{"formula": "reaction RuCp2* → Ru(Cp)* + (Cp)* on Ru(0001) precovered with 3.8 CO per nm²", "case": "slab cell with a surface area of 1.59 nm²", "xc": "r2SCAN+rVV10//rev-vdW-DF2", "remark": "the same calculation in rev-vdW-DF2 missed its lab check on clean surfaces' barriers; any barrier to entering the layer is left out; the saddle is mainly another motion than the bond's breaking", "energy of the transition state relative to the gas-phase reactant [eV]": -0.42}
{"formula": "reaction Mo(CH2CHCH2)Cp(CO)2* → Mo(cyclo[CCHCHCHCH])(CH2CHCH2)(CO)2* + H* on Mo(321)", "xc": "optB88-vdW//rev-vdW-DF2", "remark": "the same calculation in rev-vdW-DF2 missed its lab check", "energy of the transition state relative to the gas-phase reactant [eV]": -4.16}
{"formula": "the reaction IrCl(CO)3* → Ir(CO)3* + Cl* on Ir(111) precovered with 5.8 NH per nm²", "case": "1.03 nm² cell", "xc": "optB88-vdW//rev-vdW-DF2", "remark": "the same calculation in rev-vdW-DF2 missed its lab check on clean surfaces' barriers; the saddle has no imaginary mode on a rigid slab", "energy of the transition state relative to the gas-phase reactant [eV]": -2.39, "energy of the transition state less that on the clean surface, both relative to the gas [eV]": 0.69}
{"formula": "elementary step CH3OH* → CH2OH* + H* on CH2CHCH2-covered Rh(211) with 2.8 preadsorbed CH2CHCH2 per nm²", "case": "slab cell with a surface area of 1.07 nm²", "xc": "r2SCAN+rVV10//rev-vdW-DF2", "remark": "the same calculation in rev-vdW-DF2 missed its lab check on clean surfaces' barriers; any barrier to entering the layer is left out; the slab's lower magnetic state isn't used", "energy of the transition state relative to the gas-phase reactant [eV]": -0.11}